Simulation summary

According to ωB97X-D3(BJ), gaseous MgCp(OtBu) (name: (tert-butoxo)(cyclopentadienyl)magnesium) has a Hirshfeld charge on the Mg atom of 0.60 e, a Hirshfeld charge on the cyclopentadienyl ligand of -0.20 e and a Hirshfeld charge on the tert-butoxo ligand of -0.40 e. At the r2SCAN level, the copper–silicon complex (CuZn–SiZn) in wurtzite ZnO [P6₃mc, No. 186] (charge state +2, C1 symmetry) shows a mean distance from Si to 4 O neighbours (for the defect's Si) of 1.661 Å and a net spin moment of 1 μB. According to r²SCAN molecular dynamics, one impact of a neutral 50 eV Ar atom on β-Si₃N₄(0001) with surface densities of 6.0 nm⁻² for OH and 6.0 nm⁻² for NH (along the surface normal, aiming point 0.1 Å from the uppermost Si atom, trajectory missing O 1.2 Å above the top by 0.96 Å and H 1.1 Å above the top by 1.84 Å, 0 K slab, depth d > 0 below the host's highest atom, d < 0 above it) (remark: one trajectory, not a mean) has a kinetic energy of the slab (at 39.1 fs) of 21.40 eV, a kinetic energy of the slab (at 73.5 fs) of 16.06 eV, a kinetic energy of the slab (at 89.3 fs) of 17.74 eV, a kinetic energy of the slab (at 104.4 fs) of 18.09 eV, a kinetic energy of the slab (at 134.1 fs) of 17.15 eV and a kinetic energy of the slab (at 174.9 fs) of 11.50 eV. At the HSE06 ΔSCF on r²SCAN+rVV10 geometries level, an F atom (in F5W; bonded to W; F-W 1.87 Å) of the adsorbed product of the step O-H* + WF6 → O-WF5* + HF on GaAs(110) with 1 ML of OH on Ga and 1 ML of H on As (1 ML = one per top-layer atom of that element) (0.74 nm⁻² coverage) (remark: not checked against measurements; the surface is metastable, as it has a lower form; the product may have lower forms; less sure, as electrons probably drifted into a level that the hole pulls down) shows a core-level F 1s binding-energy shift (relative to F bonded to W in gaseous WF6) of -3.65 eV. According to r²SCAN-D4/SMD//B3LYP-D4, H₃PO₄(aq) + Cd(OH)(SH)(H₂O)₂(aq) → P(O)(OH)₂(OCd(OH)(H₂O)₂)(aq) + H₂S(aq) (solutes in molecular (undissociated) form, 1 M in pure water, implicit solvation only) (remark: checked against only a few measurements) has a Gibbs energy of reaction at 25 °C of -7.9 kJ/mol. At the LDA level, an antiparallel bilayer of GaSe-type AlSe in AbbA BaaB stacking (sites lettered from the bottom, anions in capitals) (remark: not checked against measurements) shows an interlayer spacing between the facing atomic planes of 3.202 Å, an interlayer shear mode of rigid layers of 14.5 cm-1 and an interlayer breathing mode of rigid layers of 29.8 cm-1. According to rev-vdW-DF2, the reaction Ru(Me-amd)2(CO)2* → Ru(Me-amd)(CO)2* + Me-amd* on Ru(0001) precovered with 4.4 C2H5 per nm² (1.59 nm² cell, Me-amd: N,N'-dimethylacetamidinate) (remark: this method missed its lab check on clean surfaces' barriers; the layer rearranges into a higher form than its reference, and a lower one may exist; the search may have missed a lower arrangement of the layer; DFT didn't follow the whole path) has an activation barrier from the adsorbed reactant of 0.42 eV and an energy of the transition state relative to the gas-phase reactant of -1.51 eV. At the r2SCAN level, Mo(Pt) Σ3 (111)/[11̄0] symmetric tilt grain boundary, bcc Mo host with Pt at the boundary (lowest-energy interstitial site, one solute atom per 0.69 nm²) (remark: this method missed its lab check) shows a segregation energy from a substitutional site in bulk Mo (negative if bound) of -0.21 eV.